{"compound": "HoFe2B2", "space_group": "I4/mmm", "method": "r2SCAN+DMFT at 600 K with a fixed double counting", "relative change in resistivity for a tenfold reduction in the assumed scattering rate [%]": 40, "κe(600 K) from paramagnetic DMFT [W m-1 K-1]": 18.3}
{"compound": "BaTe2 (barium ditelluride)", "space_group": "I4/mcm", "method": "HSE06", "ε∞": 7.02, "lowest optical phonon frequency at Γ [cm-1]": 17, "maximum zone-center phonon frequency with LO-TO splitting [cm-1]": 185}
{"compound": "SmLuO3", "space_group": "Pnma", "method": "r2SCAN+rVV10", "maximum acousto-optic figure of merit M2 for longitudinal waves [10⁻¹⁵ s³/kg]": 1.07, "highest value of the Brillouin figure n⁷p²/(ρv) [10⁻⁹ m² s/kg]": 52.6, "dn_avg/dP [10⁻³ per GPa]": 1.52, "stress-optical constant C_max [per TPa]": 4.64}
{"compound": "V3GeN", "space_group": "Cmcm", "method": "PBEsol", "formation enthalpy [eV per atom]": -0.84}
{"compound": "cupromolybdite (Cu3Mo2O9)", "system": "gap: HSE06, wavelength: 248, thickness: 500", "method": "r2SCAN+U", "theoretical Kane parameter Ep for the transition across the lowest direct bandgap [eV]": 0.03}
{"compound": "Ta2Nb3Mo2", "space_group": "R-3m", "method": "r²SCAN", "theoretical band gap Eg [eV]": 0.00}
{"compound": "NaPd2In4", "space_group": "P4/mmm", "method": "r²SCAN", "D_calc [g/cm³]": 8.03, "energy above the convex hull of competing phases [meV/atom]": 71, "cohesive energy per atom [eV per atom]": 3.10, "density of states at the Fermi level [per eV per atom]": 0.32}
{"compound": "Ca3Si2P4", "space_group": "P21/c", "method": "r2SCAN+rVV10", "bulk modulus K [GPa]": 64}
{"compound": "Ti2VO4", "space_group": "C2/m", "system": "temperature: 300", "method": "r2SCAN+U", "4-phonon to total scattering rate ratio τ_4ph⁻¹/τ_tot⁻¹ for heat-carrying modes (phonon BTE, r2SCAN+U, 300 K) [%]": 3.3, "Λ50 (r2SCAN+U phonon BTE, 300 K) [nm]": 42.4}
{"compound": "Ba3V2O3S4", "space_group": "P63", "method": "r2SCAN+rVV10", "remark": "the magnetic order is undecided", "maximum local magnetic moment [Bohr magnetons]": 1.74, "spontaneous magnetization [T]": 0.09, "energy gain of the FM state over the most stable alternative spin configuration [meV per magnetic atom]": 0.0}
{"compound": "In2MoO6", "space_group": "P321", "method": "r2SCANh", "ε∞": 5.18, "lowest optical phonon frequency at Γ [cm-1]": 51, "maximum zone-center phonon frequency with LO-TO splitting [cm-1]": 821}
{"compound": "Ba6ThO8", "space_group": "Fm-3m", "system": "(100) surface", "method": "r²SCAN", "surface energy σ [J/m^2]": 0.48}
{"compound": "Sc3GaO6", "space_group": "Ia-3", "system": "temperature: 300", "method": "Boltzmann equation in PET-MAD, on a structure that the potential relaxed and DFT didn't", "off-diagonal fraction κOD/κL at room temperature (phonon Boltzmann transport, MLFF) [%]": 18.01, "relative weight of the four-phonon channel in the scattering of phonons that carry heat, from MLIP-based Boltzmann transport at room temperature [%]": 3.2, "phonon mean-free-path at a normalised accumulated thermal conductivity of 0.5 at room temperature (Peierls–Boltzmann equation, ML interatomic potential) [nm]": 30.6, "lattice contribution to the a-axis thermal conductivity at room temperature (MLFF + BTE) [W m-1 K-1]": 5.98, "MLIP-based phonon thermal conductivity in the b direction at room temperature from Boltzmann transport theory [W m-1 K-1]": 5.98, "c-axis phonon thermal conductivity κph at room temperature (Boltzmann transport equation, MLFF) [W m-1 K-1]": 5.98}
{"compound": "Fe3Co", "space_group": "P4/mmm", "system": "(221) surface", "method": "r²SCAN", "work function φ [eV]": 4.23}
{"compound": "NbMo4 (001)", "space_group": "C2/m", "method": "r²SCAN", "work function φ [eV]": 3.83}
{"compound": "Lu6WO12", "space_group": "R-3", "method": "HSE06", "theoretical band gap Eg [eV]": 4.28}
{"compound": "CdZn4Te5", "space_group": "P3m1", "method": "Boltzmann equation in r2SCAN", "proportion of κL due to wave-like phonon tunnelling at room temperature (Boltzmann equation, r2SCAN) [%]": 2.22, "ratio of maximum to minimum directional lattice thermal conductivity at room temperature from the Boltzmann transport equation with the r2SCAN functional": 1.62, "minimum over directions of the lattice thermal conductivity κl at room temperature from r2SCAN Boltzmann transport [W m-1 K-1]": 4.50, "average phonon linewidth-to-frequency ratio at room temperature from the Boltzmann transport equation with r2SCAN [%]": 1.29, "orientation-averaged phonon thermal conductivity at room temperature from r²SCAN Boltzmann transport calculations [W m-1 K-1]": 6.35}
{"compound": "Zn2Sn2As3N", "space_group": "C2", "method": "r²SCAN", "volume [Å3/atom]": 21.7}
{"compound": "MgCd2Te3", "space_group": "Cc", "system": "temperature: 300, mass of: Mg, mass: 112.4", "method": "Boltzmann equation in r2SCAN, with Mg's mass set to 112.4", "Γ_4ph/Γ_total of heat-carrying phonons at room temperature (r2SCAN, BTE, mass of one element changed) [%]": 24.9, "phonon MFP at 50% κL accumulation at room temperature from the r2SCAN BTE with the atomic mass of one element modified [nm]": 154.5, "r2SCAN phonon thermal conductivity in the a direction at room temperature from Boltzmann transport theory with one element's mass artificially altered [W m-1 K-1]": 5.15, "b-axis lattice thermal conductivity at room temperature (BTE, r2SCAN) with the atomic mass of one element changed [W m-1 K-1]": 5.15, "c-axis lattice thermal conductivity at room temperature from the Boltzmann transport equation in r2SCAN with the atomic mass of one element altered [W m-1 K-1]": 5.25}
{"compound": "Zr6ZnTe2", "space_group": "P-62m", "method": "Eliashberg theory (on r2SCAN's linear response, with PBEsol's spin-orbit correction)", "r2SCAN electronic specific heat coefficient γ, including any spin-orbit correction [mJ/(mol K²)]": 10.57, "anisotropic Eliashberg Tc with the r2SCAN functional (incl. SOC correction, if any) [K]": 0.0, "electron-phonon coupling constant λ": 0.29, "superconducting Tc within the isotropic approximation to Eliashberg theory [K]": 0.0, "λ⟨ω²⟩ (r2SCAN, with any SOC correction) [meV²]": 88, "ω_log (r2SCAN, with any SOC correction) [meV]": 15.6}
{"compound": "Cu2CdSnTeS3", "space_group": "Cm", "method": "Boltzmann equation in r2SCAN", "proportion of κL due to wave-like phonon tunnelling at room temperature (Boltzmann equation, r2SCAN) [%]": 2.18, "κL,max/κL,min (r2SCAN, 300 K)": 1.2, "κ_lat along the lowest-conductivity axis (T = 300 K, r²SCAN) [W m-1 K-1]": 3.94, "mean relative phonon linewidth at room temperature (r2SCAN) [%]": 2.8, "orientation-averaged phonon thermal conductivity at room temperature from r²SCAN Boltzmann transport calculations [W m-1 K-1]": 4.46}
{"compound": "IrBi3", "space_group": "Im-3", "method": "r²SCAN", "formation enthalpy [eV per atom]": -0.06}
{"compound": "Na2(O2)Br", "space_group": "C2/c", "method": "r2SCAN+rVV10", "remark": "the magnetic order is undecided", "net spin moment [μ_B/atom]": 0.20}
{"compound": "Li4Ti3Sn2O12", "space_group": "C2/c", "method": "HSE06", "net spin moment [μ_B/atom]": 0.00}
{"compound": "Cu2CdSnSe3S", "space_group": "Cm", "method": "Boltzmann equation in the hybrid HSE06", "HSE06 coherence fraction κC/(κP + κC) at room temperature [%]": 2.06, "max-to-min anisotropy ratio of the phonon thermal conductivity at room temperature from HSE06 BTE calculations": 1.18, "HSE06-BTE phonon thermal conductivity at room temperature, minimised over all directions [W m-1 K-1]": 4.59, "mean phonon Γ/ω (HSE06, 300 K) [%]": 4.1, "orientationally averaged κph at room temperature from the BTE with HSE06 force constants [W m-1 K-1]": 4.98}
{"compound": "Sc2RhIn", "space_group": "Fm-3m", "method": "r2SCAN+rVV10", "volume [Å3/atom]": 19.1}
{"compound": "YCo3Ni2", "space_group": "Cmmm", "method": "Meep, on r2SCAN", "wire-grid polarizer extinction ratio at 365 nm [dB]": 25.7, "transmittance of the wire-grid polariser at a wavelength of 365 nm [%]": 68}
{"compound": "LuAgTe2", "space_group": "P3m1", "system": "carriers: holes", "method": "PBEsol, with HSE06's band energies", "μh (best axis, full matrix elements) [cm²/Vs]": 210, "μh ⊥ c (tetragonal, trigonal or hexagonal) [cm²/Vs]": 210, "μp ∥ c (uniaxial crystal) [cm²/Vs]": 120, "hole weighted mobility μw (mobility × DOS mass^(3/2)) [cm²/Vs]": 29, "momentum scattering time of holes [fs]": 29, "magnitude of the thermoelectric power α for hole doping of 10¹⁸ cm⁻³ within that model [μV/K]": 320}
{"compound": "Zn2Ti3O8", "space_group": "P4332", "system": "temperature: 300", "method": "Boltzmann equation in the hybrid HSE06", "orientationally averaged κph at room temperature from the BTE with HSE06 force constants [W m-1 K-1]": 9.13, "HSE06-BTE phonon thermal conductivity at room temperature, minimised over all directions [W m-1 K-1]": 9.13, "max-to-min anisotropy ratio of the phonon thermal conductivity at room temperature from HSE06 BTE calculations": 1.00, "HSE06-BTE average phonon linewidth normalized by frequency at room temperature [%]": 2.62, "relative coherence contribution to the lattice thermal conductivity at room temperature (BTE, HSE06) [%]": 6.93}
{"compound": "cubic spinel zinc gallium oxide", "method": "an optimally tuned hybrid with spin-orbit coupling", "theoretical band gap Eg [eV]": 5.21}
{"compound": "Ba2YGaTe5", "space_group": "Cmc21", "method": "perturbation theory (r2SCAN)", "electronic dielectric constant supplied to AMSET": 7.6}
{"compound": "HgZn2Te3", "space_group": "Imm2", "method": "r2SCAN+rVV10", "net spin moment [μ_B/atom]": 0.00}